| Crystal | Space group | Case | Method | Remark | Result |
|---|---|---|---|---|---|
| BaCoO3 | Cmcm | (100) surface, 8.5 Å film | DFT-HSE06 | doubtful | conduction band minimum below the vacuum level 4.62 eV |
| Ga2Zn3Mg3 | Cmcm, orthorhombic | (010) slab, 10.2 Å slab | PET-OMAD-S (machine-learned potential) | - | surface energy σ 0.70 J/m2 |
| SrBa | P63/mmc, hexagonal | neutral point defect N_{i}, simulation box of 36 atoms | DFT-r2SCAN | - | N(E) within ~0.4 eV of EF 1.409 states/eV per atom |
| TaNiGa | P-62m | (10-10) surface, 21.7 Å film | DFT-HSE06 | - | theoretical band gap 0.00 eV |
| Sn2Ge3 | C2/m, monoclinic | point defect Sb_{Ge} (site 2 of 3), on 1 of 18 sublattice sites | DFT-PBEsol | - | cell length a 7.466 Å; cell parameter along the b axis 4.309 Å; lattice parameter c 17.61 Å; mean distance between the dopant and its 4 nearest neighbours 2.723 Å; lattice volume change on a per-atom basis 1.968 % |
| Al5Ru6Ti | C2/m, monoclinic | point defect Cd_{Al} (site 1 of 3), on 1 of 15 sublattice sites | DFT-HSE06 | - | N(E) within ~0.4 eV of EF 0.551 states/eV per atom |
| HfAu3NaTe4 | P-43m, cubic | neutral point defect V_{Hf}, 36-atom supercell, elemental reference states | DFT-PBEsol | doubtful | formation energy E_f 4.04 eV |
| Ga4Al6P2Sb3As5 | C2 | - | HSE03 | - | theoretical band gap 1.47 eV |
| Rh2Yb | Fd-3m, cubic | - | DFT-HSE06 | - | N(E) within ~0.4 eV of EF 1.356 states/eV per atom; spin polarization around the Fermi energy -13.70 %; max. atomic spin moment ms 0.100 μ_B |
| CaScSe2 | R-3m | (10-10) surface, 5.7 Å film | DFT-PBEsol | - | theoretical band gap 0.00 eV |
| A15 Nb3Pt | Pm-3n | Mo substituting for Pt, 1 in 8 | DFT-HSE06 | - | substitutional energy 1.06 eV |
| Ag4Mg2Ba | I4/mmm, tetragonal | neutral point defect H_{i}, 28-atom supercell, elemental reference states | AM05 | doubtful: it includes the strain energy of another functional's geometry | formation energy E_f -0.01 eV |
| Al3NiPtRh | P4mm, tetragonal | point defect Ga_{Al} (next to 6 Al, 4 Pt and 4 Rh), on 1 of 12 sublattice sites | DFT-PBEsol | - | N(E) within ~0.4 eV of EF 0.381 states/eV per atom |
| CaCo3V4O12 | Im-3 | neutral V vacancy, 40-atom cell, from the pure elements | DFT-r2SCAN | doubtful | formation energy E_f 5.27 eV |
| Hf8TeSeS2 | Imm2, orthorhombic | - | DFT-r2SCAN | - | mean interatomic distance between tellurium and its 6 nearest neighbouring atoms 2.860 Å |
| ZnCdO2 | Pna21, orthorhombic | (010) slab, 13.7 Å slab | DFT-HSE06 | - | theoretical Eg^dir 1.955 eV |